Crystal, Space group, System, Theory, Remark, Result
V_O defect in the interface region of a-Al2O3 on a-InGa3Zn2O8, -, "4.9 Å into the amorphous InGa3Zn2O8 from interface 1, total charge +1, reaction: H in the O vacancy → the vacancy + H on a nearby anion", r2SCAN + transition-state theory with a kT/h prefactor, one path at one site in one model; not checked against measurements, log10 of the ZPE-corrected forward rate constant in s⁻¹ at 125 °C 4.5; log10 of the ZPE-corrected forward rate constant in s⁻¹ at 400 °C 8.2; log10 of the ZPE-corrected reverse rate constant in s⁻¹ at 125 °C 6.4; log10 of the ZPE-corrected reverse rate constant in s⁻¹ at 400 °C 9.3
the reaction MoO2I* → MoO2* + I* on Si-terminated hexagonal MoSi2(10-11), -, -, harmonic transition-state theory on RPBE//rev-vdW-DF2, "the barrier may be too low, as DFT didn't follow the whole path", log₁₀ of the forward rate constant kf (s⁻¹) at 200 °C 5.1; log₁₀ of the forward rate constant kf (s⁻¹) at 300 °C 6.3; log₁₀ of the forward rate constant kf (s⁻¹) at 400 °C 7.2
"bare Si(100), with buckled dimers (p(2×2)) versus methylated amorphous SiO2 (a model of SiOCH), with 2.8 Si-CH3 and 1.4 OH per nm²", -, "initial uptake of (tert-butyl)phosphine with no inhibitor, at 10 Pa precursor", transition-state theory on r2SCAN+rVV10 (no better than guessing on published processes), "this method missed its lab check on sticking probabilities; first steps on ideal surfaces, not a film's selectivity; one patch of a glass that a learned potential made; the limits are for a further step that takes 1 s or no time; the slab may have a lower form; this approach missed its lab check on selectivity; uptake on SiOCH may be too low; uptake on bare Si may be too low", "lower limit of the log10 uptake rate ratio (bare Si/SiOCH) at 500 °C 17.7; lower limit of the log10 uptake rate ratio (bare Si/SiOCH) at 600 °C 15.0; upper limit of the log10 uptake rate ratio, bare Si vs. SiOCH, at 500 °C 20.2; upper limit of the log10 uptake rate ratio, bare Si vs. SiOCH, at 600 °C 18.4"
trigonal Al3Ni2, "P-3m1, trigonal", "randomly distributed Al vacancies, 12.0 defects per 100 lattice sites, i.e. 20% of the Al sublattice, static lattice, directionally averaged", LDA + Kubo-Greenwood on PBEsol geometries, "not checked against measurements; the lattice partly rebuilt itself on relaxing; a cell changed shape, which a film might not allow", residual resistivity ρ0 63.5 μΩ cm; residual resistivity per unit defect concentration 5.3 μΩ cm per % of sites
extra Ru atom in amorphous hydrogenated SiC (SiC:H) containing 42% H, -, "q = 0, mean over supercells", r2SCAN, not checked against measurements; the glass is a bond-switching model, ΔE‡ for 10 Å migration from the lowest-energy site 3.84 eV
dried a-SiO2 substrate with strained Si exposed at the surface and free OH at 1.4 groups/nm², -, "reaction O-H* + HfCl4 → O-HfCl3* + HCl at a full inhibitor layer of aniline (bound by aniline → C6H6N* + H*; 1.4 per nm²), simulation cell cross-section 1.45 nm²", r2SCAN+rVV10, one patch of a glass that a learned potential made; the slab has a lower form, H–Cl distance between the reacting atoms in the transition state 1.42 Å; Hf–O distance between the reacting atoms in the transition state 2.10 Å; O–H distance between the reacting atoms in the transition state 1.42 Å; Hf–Cl distance between the reacting atoms in the transition state 2.71 Å
a 3-atom Mo cluster on monolayer 1T-PtSe2, -, unreacted with the surface, PBEsol, the same calculation in r2SCAN+rVV10 missed its lab check; rests on an intact structure that is metastable against reacting with the surface; a lower structure may have been missed; the flat form isn't level, energy of the heaped or upright form less the flat-lying form 0.54 eV
HNMe2 adsorbed on a free monolayer of MoS2, -, molecularly adsorbed at 0.72 per nm², rev-vdW-DF2//r2SCAN+rVV10, not checked against measurements, "adsorption energy, negative when adsorption is favourable -0.39 eV"
OSG (SiCOH) with one methyl group per Si atom (modeled as Si22C22O33H66), -, "reaction Si-CH3 + HF → Si-F + CH4 of one molecule with one Si-CH3 bond, a single typical 1.84 Å bond between the attacked Si (bound to 3 O, 1 C) and the leaving C (bound to 3 H, 1 Si, angles to the bond 110°, 111°, 112°)", transition-state theory on r2SCAN+rVV10, not checked against measurements; the glass is a bond-switching model; may be several orders of magnitude too high; no tunnelling or back reaction, "lg k at 25 °C (rate constant k in s⁻¹, reactant molecule already beside the bond) -18.6; common logarithm of the rate per bond in s⁻¹ at sorption equilibrium with 1 bar of gas at 25 °C -18.7"
"short-circuited CoSi2/o-Hf0.5Zr0.5O2/CoSi2 heterostructure (polar Pca2_1 phase, Si-terminated electrodes, all layers (001)-oriented)", -, "16-cation-layer single-domain film, chemically ordered alloy, fluorite-type CoSi2 electrodes strained to match it, atomically abrupt interfaces, cubic fluorite as the polarization reference", RPBE on r2SCAN+rVV10 geometries, the same calculation in HSE06 missed its lab check; the electrode is strained by up to 5.1%, EC − EF at the interface that the polarisation points away from 1.37 eV; electron injection barrier at the electrode to which the polarization points 1.35 eV; Φp (P pointing away from the interface) 2.76 eV; hole injection barrier at the electrode to which the polarization points 2.78 eV
low-density a-InGaZnO4 model with ρ = 4.75 g·cm⁻³, -, "In atom (bonded to 5 O; 2.76 Å from the defect) at interstitial H (charge -1; as a hydroxyl; nearest metals In at 2.5 Å, Zn at 2.6 Å, In at 2.8 Å, Zn at 2.8 Å and Zn at 2.8 Å)", HSE06 on r2SCAN geometries, "such values missed their lab check, which had only other elements; a learned potential made the glass; metals trap two of the electrons, and in HSE06 such forms are almost never as stable as charge +1; includes a lasting rearrangement of the glass", ¹¹⁵In NQCC (C_Q) -219 MHz
Ir(CH2CHCH2)3 on the (111) surface of iridium, -, -, r2SCAN+rVV10//rev-vdW-DF2, the same calculation in rev-vdW-DF2 missed its lab check on binding energies, "harmonic ΔG_ads at 200 °C, 10 Pa -0.37 eV; harmonic ΔG_ads at 300 °C, 10 Pa -0.09 eV; harmonic ΔG_ads at 400 °C, 10 Pa 0.19 eV"
a shorted capacitor of tetragonal (P4mm) PbTiO3 (001) between Al(001) electrodes, -, "17 cation planes thick, ending in PbO, fcc Al strained to fit the film, abrupt single-domain model, planes counted from the interface that the polarization points away from", r2SCAN+rVV10, not checked against measurements, out-of-plane polar displacement of cations relative to anions in cation layer 7 0.45 Å; out-of-plane polar displacement of cations relative to anions in cation layer 8 0.33 Å; out-of-plane polar displacement of cations relative to anions in cation layer 9 0.45 Å; out-of-plane polar displacement of cations relative to anions in cation layer 10 0.33 Å; out-of-plane polar displacement of cations relative to anions in cation layer 11 0.45 Å; out-of-plane polar displacement of cations relative to anions in cation layer 12 0.33 Å
"HfO2 (amorphous, 6.7 surface OH per nm²)", -, "Cl atom (bonded to 3 F, and to O of the surface) of intact adsorbed ClF3, areal coverage of 0.84 per square nanometer", r2SCAN ΔSCF on r2SCAN+rVV10 geometries, "not checked against measurements; one small patch, and a learned potential made the glass; at best metastable, as a reacted form is lower; less sure, as electrons probably drifted into a level that the hole pulls down", "Cl 2p3/2 binding energy shift relative to Cl bonded to 3 F in gas-phase ClF3 -4.70 eV; Cl 2p3/2 BE shift due to final-state effects, referenced to Cl with 3 bonded F neighbors in ClF3 vapor -2.69 eV"
insertion reaction ZrF4 + SiH2 → Zr(SiH2F)F3 in the gas phase, -, -, ωB97X-D3(BJ), -, d(Zr–F) of the broken bond in the product 3.59 Å; residual Zr···F Mayer bond order in the product after cleavage of that bond 0.03; newly formed Zr–Si bond distance in the product 2.74 Å; MBO of the newly formed Zr–Si bond in the product 0.92; newly formed Si–F bond distance in the product 1.62 Å; MBO of the newly formed Si–F bond in the product 1.04
H-terminated Si(110) (apart from the reaction site), -, "band of the Si-H stretch of SiH bonded to three Si (2 modes per cell) at the reacting site after the step Cl* + H* → HCl(g) (at two bonded surface atoms (Ge-Cl and Ge-H)), supercell cross-section 1.3 nm²", PBEsol, the product may have lower forms, mean bond length ⟨r⟩ of the stretching bonds 1.510 Å
tetragonal W5Si3 (pentatungsten trisilicide), "I4/mcm, tetragonal", interstitial nitrogen atom, RPBE, not checked against measurements, "formation energy above that of the most favorable N site, at the W-rich extreme where the formation energy of a native defect falls to zero 0.81 eV; formation energy above that of the most favorable N site, at the Si-rich extreme where the formation energy of a native defect falls to zero 0.83 eV; E_f − E_f,min for N sites at mid-range chemical potentials 0.56 eV"
gas-phase dissociative electron attachment e⁻ + Ni(MeCp)(OH) → Ni(OH)⁻ + MeCp, -, -, ωB97M-V//ωB97X-D3(BJ), not checked against measurements; a ground state's spin is unsure, reaction threshold energy from thermochemistry at 0 K 2.39 eV
"AlN (wurtzite), Sc content 41.7% of cation sites", -, "fully relaxed, single Al28Sc20N48 SQS, single domain", r2SCAN, "uncertain, as one strain is very soft", d31 -11.9 pm/V; d15 -2.0 pm/V
[SnCl2(OH)4]2- (solvent: water), -, "octahedral structure, 2S + 1 = 1", ωB97M-V/SMD//B3LYP-D4 with no outer waters, -, HOMO energy -9.699 eV; LUMO level (possibly a diffuse orbital) 0.423 eV; continuum-model energy of solvation -812.6 kJ/mol; dipole moment about the center of mass 3.25 D
bcc metallic lithium, -, -, r2SCAN with spin–orbit coupling, not checked against measurements, spin-summed Fermi surface area 31.7 Å⁻²; mean Fermi velocity vF 9.56 ×10⁵ m/s; Fermi-level DOS per atom 0.433 states/(eV atom)
the reaction H2O* + O* → 2 OH* on Rh(211), -, -, RPBE//rev-vdW-DF2, "the barrier may be too low, as DFT didn't follow the whole path; a lower minimum lies just before the saddle", ΔE‡ from the separately adsorbed reactants 0.27 eV
V_N in a TiN(001)/a-Ta2O5/TiN(001) stack with 5.2 extra O atoms per nm², -, "4.3 angstrom beneath interface no. 1 within the electrode, bonding partners 6 Ti, 8.6×10¹³ per square centimetre", PBEsol, one site in one model; not checked against measurements, "defect formation energy at the electrode Fermi level, referenced to N2 molecules 2.88 eV"
"thermal ALD of Mo on Mo(110) from MoO2Br2, then Al(CH3)3", -, "doses: 10 Pa for 2 s then 100 Pa for 10 s, with 5 s purges", a mean-field microkinetic model on rev-vdW-DF2 (worse than guessing on published processes), "this model missed its lab check; saturation is unsure, as dense layers rebuild the surface; no growth of Mo, with solid Al2O3 favoured; that may be false, as this functional puts deposition too far uphill; not yet steady", net Mo GPC at 400 °C 0.042 atoms/nm²